At the DFT-r2SCAN level, orthorhombic Sc2HfRh3Ge3 (No. 38) shows a states at the Fermi level of 0.47 per eV per atom.
At the DFT-r2SCAN level, tetragonal Ni9RhPt2 (No. 123) shows a states at the Fermi level of 1.19 per eV per atom.